Calculated properties

* ScYN2 (scandium yttrium nitride) (space group P4/mmm), neutral nitrogen-site vacancy (next to 2 Sc and 4 Y), simulation box of 32 atoms: DFT-PBEsol mean radial shift ⟨Δr⟩ of the defect's first neighbours (negative if inward) 0.066 angstrom, greatest distance moved by any host atom 0.134 angstrom
* C3Si3N8 (space group Pm), neutral silicon on the carbon site (site 1 of 3), simulation box of 42 atoms: DFT-PBEsol mean radial shift ⟨Δr⟩ of the defect's first neighbours (negative if inward) 0.189 angstrom, greatest distance moved by any host atom 0.205 angstrom
* YIn2AlO6 (yttrium indium aluminum oxide) (space group R3), neutral oxygen-site vacancy (site 2 of 2), simulation box of 40 atoms: DFT-PBEsol mean radial shift ⟨Δr⟩ of the defect's first neighbours (negative if inward) 0.021 angstrom, greatest distance moved by any host atom 0.253 angstrom
* TaW3Si8 (tantalum tungsten silicide) (space group Fmmm), neutral silicon-site vacancy (next to 5 Si, 2 Ta and 3 W), simulation box of 24 atoms: DFT-PBE mean radial shift ⟨Δr⟩ of the defect's first neighbours (negative if inward) -0.017 angstrom, greatest distance moved by any host atom 0.112 angstrom
* TaWCN (space group Pmm2), neutral N vacancy, 32-atom cell: DFT-PBEsol mean radial shift ⟨Δr⟩ of the defect's first neighbours (negative if inward) 0.009 angstrom, greatest distance moved by any host atom 0.021 angstrom
* Cr3Fe3Ge2 (space group P-6m2), neutral Cr vacancy, 24-atom cell: DFT-PBE (remark: doubtful) mean radial shift ⟨Δr⟩ of the defect's first neighbours (negative if inward) -0.019 angstrom, greatest distance moved by any host atom 0.097 angstrom
* Ge3Si3N8 (space group P-6), neutral silicon on the nitrogen site (next to 3 Si), simulation box of 28 atoms: DFT-r2SCAN mean radial shift ⟨Δr⟩ of the defect's first neighbours (negative if inward) 0.396 angstrom, greatest distance moved by any host atom 0.396 angstrom
* YLuB4C4 (space group P4/m), neutral Y-on-Lu antisite, 40-atom cell: DFT-r2SCAN mean radial shift ⟨Δr⟩ of the defect's first neighbours (negative if inward) 0.015 angstrom, greatest distance moved by any host atom 0.020 angstrom
* Cd6Se5Te (space group R3), neutral selenium-site vacancy (site 3 of 3), simulation box of 24 atoms: DFT-PBEsol mean radial shift ⟨Δr⟩ of the defect's first neighbours (negative if inward) -0.335 angstrom, greatest distance moved by any host atom 0.727 angstrom
* LiH (lithium hydride) (space group R-3m), neutral lithium-site vacancy, -2.4% biaxial strain in the (111) plane, 54-atom supercell: DFT-PBEsol mean radial shift ⟨Δr⟩ of the defect's first neighbours (negative if inward) 0.112 angstrom, greatest distance moved by any host atom 0.112 angstrom
* BaSr2Ti3O9 (barium strontium titanium oxide) (space group P-3m1), neutral oxygen-site vacancy (site 1 of 2), simulation box of 30 atoms: DFT-PBEsol mean radial shift ⟨Δr⟩ of the defect's first neighbours (negative if inward) 0.152 angstrom, greatest distance moved by any host atom 0.185 angstrom
* LaCu2Ge2 (space group I4/mmm), neutral Ge vacancy, 25-atom cell: DFT-r2SCAN mean radial shift ⟨Δr⟩ of the defect's first neighbours (negative if inward) -0.120 angstrom, greatest distance moved by any host atom 0.160 angstrom
* TaMoC2 (tantalum molybdenum carbide) (space group P-6m2), neutral tantalum on the molybdenum site, simulation box of 36 atoms: DFT-r2SCAN mean radial shift ⟨Δr⟩ of the defect's first neighbours (negative if inward) 0.033 angstrom, greatest distance moved by any host atom 0.035 angstrom
* BaSrHfTiO6 (space group F-43m), neutral Sr-on-Ba antisite, 40-atom cell: DFT-PBE mean radial shift ⟨Δr⟩ of the defect's first neighbours (negative if inward) -0.030 angstrom, greatest distance moved by any host atom 0.030 angstrom
* Sn4ZrHfS8Se4 (space group P1), neutral selenium-site vacancy (site 2 of 4), simulation box of 36 atoms: r2SCAN+D3(BJ) mean radial shift ⟨Δr⟩ of the defect's first neighbours (negative if inward) 0.064 angstrom, greatest distance moved by any host atom 0.132 angstrom
* Cd2SeTe (space group P3m1), neutral selenium-site vacancy (site 1 of 3), simulation box of 36 atoms: DFT-PBE mean radial shift ⟨Δr⟩ of the defect's first neighbours (negative if inward) 0.042 angstrom, greatest distance moved by any host atom 0.967 angstrom
* GaAl5P6 (space group Cm), neutral Ga-on-Al antisite (site 1 of 5), 36-atom cell: DFT-PBE mean radial shift ⟨Δr⟩ of the defect's first neighbours (negative if inward) 0.005 angstrom, greatest distance moved by any host atom 0.011 angstrom
* Sc2InAlN4 (scandium indium aluminum nitride) (space group Pmm2), neutral aluminum on the indium site, simulation box of 32 atoms: DFT-r2SCAN mean radial shift ⟨Δr⟩ of the defect's first neighbours (negative if inward) -0.123 angstrom, greatest distance moved by any host atom 0.144 angstrom
* RuFeS4 (ruthenium iron sulfide) (space group P2/m), neutral iron on the ruthenium site, 24-atom supercell, +1.5% in-plane biaxial strain, (010)-oriented in the ordered crystal's frame: DFT-PBEsol mean radial shift ⟨Δr⟩ of the defect's first neighbours (negative if inward) -0.062 angstrom, greatest distance moved by any host atom 0.066 angstrom
* ZrTa4C5 (zirconium tantalum carbide) (space group C2/m), neutral tantalum-site vacancy (site 1 of 2), simulation box of 30 atoms: DFT-PBE mean radial shift ⟨Δr⟩ of the defect's first neighbours (negative if inward) 0.064 angstrom, greatest distance moved by any host atom 0.114 angstrom
* Al3AsP2 (space group P3m1), neutral aluminum on the phosphorus site (site 1 of 2), simulation box of 24 atoms: DFT-r2SCAN mean radial shift ⟨Δr⟩ of the defect's first neighbours (negative if inward) 0.161 angstrom, greatest distance moved by any host atom 0.196 angstrom
* La4Y2O9 (lanthanum yttrium oxide) (space group P-1), neutral yttrium-site vacancy, simulation box of 30 atoms: DFT-PBEsol mean radial shift ⟨Δr⟩ of the defect's first neighbours (negative if inward) 0.357 angstrom, greatest distance moved by any host atom 0.842 angstrom
* ZnO (space group R3m), neutral Zn vacancy, under +1% of biaxial strain in the (111) plane, 32-atom cell: DFT-PBE mean radial shift ⟨Δr⟩ of the defect's first neighbours (negative if inward) 0.218 angstrom, greatest distance moved by any host atom 0.227 angstrom
* Hf3ZrO8 (hafnium zirconium oxide) (space group I-42m), neutral zirconium on the hafnium site (site 1 of 2), simulation box of 24 atoms: DFT-PBEsol mean radial shift ⟨Δr⟩ of the defect's first neighbours (negative if inward) 0.017 angstrom, greatest distance moved by any host atom 0.018 angstrom
* AlB2N2P (space group Imm2), neutral N vacancy (next to 4 B), 30-atom cell: DFT-PBEsol mean radial shift ⟨Δr⟩ of the defect's first neighbours (negative if inward) 0.236 angstrom, greatest distance moved by any host atom 0.342 angstrom
* MgScGaO4 (magnesium scandium gallium oxide) (space group Imma), neutral gallium-site vacancy, simulation box of 28 atoms: DFT-r2SCAN mean radial shift ⟨Δr⟩ of the defect's first neighbours (negative if inward) 0.279 angstrom, greatest distance moved by any host atom 0.316 angstrom
* Ba2PdO3 (barium palladium oxide) (space group Immm), neutral oxygen-site vacancy (next to 2 Pd), simulation box of 30 atoms: DFT-PBE mean radial shift ⟨Δr⟩ of the defect's first neighbours (negative if inward) -0.187 angstrom, greatest distance moved by any host atom 0.187 angstrom
* Ir-Pt compound IrPt (space group R-3m), neutral platinum-site vacancy, simulation box of 32 atoms: DFT (LDA) mean radial shift ⟨Δr⟩ of the defect's first neighbours (negative if inward) -0.056 angstrom, greatest distance moved by any host atom 0.100 angstrom
* ZnCdSSe (space group P3m1), neutral cadmium on the sulfur site, simulation box of 36 atoms: DFT-PBEsol mean radial shift ⟨Δr⟩ of the defect's first neighbours (negative if inward) 0.070 angstrom, greatest distance moved by any host atom 0.509 angstrom
* 211 MAX phase AlZr2C, neutral zirconium-site vacancy, simulation box of 32 atoms: DFT (LDA) mean radial shift ⟨Δr⟩ of the defect's first neighbours (negative if inward) 0.134 angstrom, greatest distance moved by any host atom 0.164 angstrom
* NbS2Cl2 (space group C2/m), neutral sulfur on the chlorine site, simulation box of 30 atoms: PBE+D3(BJ) mean radial shift ⟨Δr⟩ of the defect's first neighbours (negative if inward) -0.072 angstrom, greatest distance moved by any host atom 0.146 angstrom
* half-Heusler BiPtLa (space group F-43m), neutral platinum-site vacancy, simulation box of 24 atoms: DFT-r2SCAN mean radial shift ⟨Δr⟩ of the defect's first neighbours (negative if inward) -0.030 angstrom, greatest distance moved by any host atom 0.113 angstrom